Simulation summary

1. Zr3GaO [Cmcm]: r2SCAN stiffness coefficient c11 215 GPa, stiffness coefficient c12 132 GPa, stiffness coefficient c13 118 GPa, stiffness coefficient c22 210 GPa, stiffness coefficient c23 88.8 GPa, stiffness coefficient c33 278 GPa
2. orthorhombic Ga2 Pd3 Pt3 [Pmmm, no. 47]: r2SCAN stiffness coefficient c44 81.1 GPa, stiffness coefficient c55 75.5 GPa, stiffness coefficient c66 69.8 GPa
3. C22H10F6 [P21/c]: r2SCAN+rVV10 shifted to the HSE06 gap principal refractive index at 589 nm (13° from a) 1.51, refractive index nb at 589 nm 2.10, principal refractive index at 589 nm (axis inclined 29° to c) 2.50
4. V2AlC [R-3m]: r2SCAN DOS at the Fermi level 0.88 per eV per atom
5. triclinic RbCON4H [P-1, no. 2]: r2SCAN 4p orbital population per Rb atom (occupied states) 6.0, DOS-weighted average of E − E_VBM over occupied Rb 4p states -9.28 eV, 2p orbital population per C atom (occupied states) 1.9, DOS-weighted average of E − E_VBM over occupied C 2p states -6.45 eV, 2p orbital population per O atom (occupied states) 4.8, DOS-weighted average of E − E_VBM over occupied O 2p states -2.91 eV
6. tetragonal Nb1 Ta1 Zr1 [I4mm, no. 107]: r2SCAN Re(ε) at 633 nm -7.6, imaginary part of the dielectric function at 633 nm 18
7. monoclinic Br6 K1 Np1 [C2/m, no. 12]: r2SCAN+rVV10 shifted to the HSE06 gap calculated excess of the optical onset over the energy gap 0.42 eV, energy at which direct absorption first reaches 10 per micrometre 2.57 eV, coefficient of direct absorption for 589 nm light 0.27 per μm, ideal solar cell efficiency for a 0.5 μm thick absorber with direct absorption only 16.9 %
8. rhombohedral Cu1 Rh3 Y2 [R-3m, no. 166]: r2SCAN ratio of absorption cross-section to particle volume for a small sphere suspended in water at wavelengths of 400 to 700 nm 14 μm²/μm³, ratio of absorption cross-section to particle volume for a small sphere suspended in water at wavelengths of 700 to 1350 nm 4.3 μm²/μm³
9. KTlSiSe3 [C2/m]: r2SCAN+rVV10 electron effective mass 0.95 mₑ
10. monoclinic N6 Pa2 Rb3 U1 [C2/m, no. 12]: r2SCAN electron effective mass 1.60 mₑ
11. monoclinic C11H12O4 [Cc, no. 9]: r2SCAN+rVV10 E_form -0.3 eV per atom
12. tetragonal Mn1 Pt3 Rh12 [P4/mmm, no. 123]: r2SCAN E_form -0.1 eV per atom